DFT results

With rev-vdW-DF2, we obtain for As substituting for Sb (next to 3 Se and 3 Te) in Sb2Se2Te [R3m] (1 in 14) (remark: doubtful: it includes the strain energy of another functional's geometry) a substitutional energy of 0.35 eV.
Calculations on a neutral vacancy on the Co sublattice (V_Co) in Al₃CoTa₂ [R-3m, #166] (supercell size: 24 atoms, reference: pure elements) with PET-OMat-S (machine-learned potential) yield a ΔEf of 1.68 eV.
With DFT-r2SCAN, we obtain for a (110) slab of Rb₄CsBr₅ [I4/mmm, #139] (thickness t = 13.9 Å) an ionization energy of 5.97 eV.
With DFT-PBEsol, we obtain for a neutral Pd vacancy (site 1 of 5) in ZrPd14Au [P4/mmm] (32-atom cell, from the pure elements) a ΔEf of 1.87 eV.
With r2SCAN+SOC, we obtain for a (001) slab of Pd₄Cr [I4/m, #87] (thickness t = 3.9 Å) (remark: not the ground state) a net magnetization of 0.71 Bohr magnetons per atom.
Calculations on a neutral Zr-on-Hf antisite (Zr_Hf) in AgAuZrHf [P4mm, #99] (calculated in a cell of 32 atoms) with r2SCAN+SOC yield a DOS near EF (about ±0.4 eV) of 0.497 states/eV per atom.
With AM05, we obtain for Cl at the B position (Cl_B) in FeMnScB₂ [I-4m2, #119] (x_Cl = 25%) a DOS near EF (about ±0.4 eV) of 0.622 states/eV per atom, a spin polarization P close to the Fermi level of -2.32 %, a total magnetic moment per cell of 5.347 μ_B and a maximum local spin moment of 1.562 μ_B.
Calculations on Pt at the Ru position (Pt_Ru) in Ga₃Ru₂Mg₃ [P-62m, #189] (substituted fraction x = 1/6) with DFT-PBEsol yield a substitutional energy of -0.88 eV.